Calculated properties

PET-OMat-S (machine-learned potential) predicts that a neutral Ta-on-Al antisite in TaFe2Al (P4/mmm) (32-atom cell, from the pure elements) has a formation energy of 0.7 eV.

HSE predicts that a Bi-for-Nb substitution (Bi_Nb) in palmierite-type Ba3Nb2O8 (on 1 of 4 sublattice sites) has a calculated largest E_g near the Fermi energy of 3.922 eV and a calculated E_LUMO − E_HOMO of 3.922 eV.

r²SCAN gives Hf substituting for Nb in NbW7 (P4/mmm) (1 in 4) a cell length a of 4.505 Å, a c of 6.375 Å, an average of the 8 shortest interatomic distances from the doping site of 2.792 Å and a per-atom volume change ΔV/V_0 of 0.355 %.

GGA-PBEsol predicts that the (110) surface of HfZr2Zn3 (P4/mmm) (11.6 Å film) has a density of states N(E) averaged over approximately E_F ± 0.2 eV of 0.898 states/eV per atom.

HSE gives a N-for-O substitution (N_O) in YAuOSe (Cmme) (on 1 of 8 sublattice sites) (remark: doubtful: the k-mesh, or the interpolation on it, may be too coarse) a calculated largest E_g near the Fermi energy of 1.228 eV.

r²SCAN gives BaSrPd2P2 (11-20) (P-3m1) (film 8.3 angstroms in thickness) an average nearest-neighbor distance ⟨d_NN⟩ of 2.621 Å, a separation of the film's two opposite outermost atomic planes of 6.586 Å and a smallest interatomic separation of 2.326 Å.

r²SCAN predicts that PdIn2 (Fddd) has a cell length a of 5.476 Å, a b-axis lattice constant of 9.943 Å, a c of 18.06 Å, a crystal density of 9.082 g/cm3, an average nearest-neighbor distance ⟨d_NN⟩ of 2.779 Å and a smallest interatomic separation of 2.741 Å.

GGA-PBEsol gives Zr4VN4 (101) (I4/m) (film 7.6 angstroms in thickness) a work function of 3.2 eV.

DFT-LDA gives a Ta-for-Pt substitution (Ta_Pt) in Pt2B (P6_3/mmc) (on 1 of 16 sublattice sites) (remark: doubtful: it includes the strain energy of another functional's geometry) a substitution energy of -0.3 eV.

r²SCAN predicts that a neutral Zn vacancy defect (Vac_Zn) (next to 3 S and 1 Se) in Zn5S2SeTe2 (R3m) (supercell of 40 atoms) has an average outward relaxation of the first-neighbor shell around the defect of -0.003 Å and a greatest distance moved by any host atom of 0.188 Å.

r²SCAN+SOC predicts that Ca2C2At (010) (C2/c) (film 8.5 angstroms in thickness) (remark: doubtful: it includes the strain energy of another functional's geometry) has an E_surf of 0.7 J/m2.

r²SCAN+D3(BJ) gives HfV2SnS8 (Pm) a magnetization M of 0.2 Bohr magnetons per atom.

GGA-PBEsol gives CoPd (P3m1) a cell length a of 2.639 Å and a c of 25.30 Å.

GGA-PBEsol predicts that CoCuSn2 (P-3m1) (remark: without LO-TO splitting) has a maximum zone-center phonon frequency (no LO-TO splitting) of 248 cm⁻¹.

GGA-PBEsol predicts that ordered W0.5Mo0.5Pt (Pm) has a density of states N(E) averaged over approximately E_F ± 0.4 eV of 0.766 states/eV per atom.

LDA+U predicts that NaMn3O6 (C2/m) has a maximum local spin moment of 3.402 μB.

HSE gives Ca substituting for Ba in cubic perovskite BaNbO3 (Pm-3m) (1 in 8) (remark: doubtful) a density of states N(E) averaged over approximately E_F ± 0.4 eV of 0.246 states/eV per atom.

HSE predicts that ZrGeO4 (110) (I4_1/amd) (film 11.9 angstroms in thickness) has an E_surf of 1.1 J/m2.

GGA-PBEsol predicts that YLuO3 (R-3) (remark: without LO-TO splitting) has a maximum zone-center phonon frequency (no LO-TO splitting) of 590 cm⁻¹.

SevenNet-0 (machine-learned potential) gives a Pd-for-Au substitution (Pd_Au) in WPt6Au (P4/mmm) (on 1 of 4 sublattice sites) a substitution energy of -0.1 eV.

r²SCAN predicts that LaPdSn (P31m) has a cell length a of 7.696 Å and a c of 4.218 Å.

HSE predicts that YbBr2 (010) (Pnnm) (film 10.2 angstroms in thickness) (remark: 4f levels left out) has a conduction band minimum below the vacuum level of 2.6 eV.

r²SCAN predicts that RbLiWO4 (100) (I-4) (film 14.4 angstroms in thickness) has an IP of 7.2 eV.

r²SCAN predicts that the (11-20) surface of Cd4SnS4Se (R3m) (7.8 Å film) has a conduction band minimum below the vacuum level of 4.2 eV.

GGA-PBEsol predicts that Ir8Cu (I4/mmm) has a density of states N(E) averaged over approximately E_F ± 0.2 eV of 1.108 states/eV per atom, a G_Hill of 185.3 GPa, a Young's modulus E in the Hill approximation of 472.8 GPa, an elastic stiffness coefficient c11 of 612.1 GPa, an elastic stiffness coefficient c12 of 196.4 GPa and an elastic stiffness coefficient c13 of 243.7 GPa.

HSE gives Rb3K5Pd4S4Se4 (P1) a calculated electronic band gap of 2.1 eV.

optB88-vdW+SOC predicts that a Ru-for-Y substitution (Ru_Y) in B1 YN (25% Ru doping) has a calculated E_LUMO − E_HOMO of 0.000 eV.

HSE gives MgCu2Se2 (11-20) (R-3m) (film 15.7 angstroms in thickness) an E_surf of 0.5 J/m2.

r²SCAN predicts that BaMn2PAs (100) (I4mm) (film 7.6 angstroms in thickness) has a calculated electronic band gap of 0.0 eV.

HSE gives a Sb-for-Sn substitution (Sb_Sn) in Mg3CdSn2O8 (C2/m) (on 1 of 4 sublattice sites) (remark: doubtful: it includes the strain energy of another functional's geometry) a substitution energy of 2.3 eV.

mBEEF predicts that Ga2AlAsSb2 (P2) has a calculated largest E_g near the Fermi energy of 0.584 eV and a calculated E_LUMO − E_HOMO of 0.584 eV.

PET-OMat-S (machine-learned potential) predicts that Sr2AgGa (P4/mmm) (remark: without LO-TO splitting) has a maximum zone-center phonon frequency (no LO-TO splitting) of 115 cm⁻¹.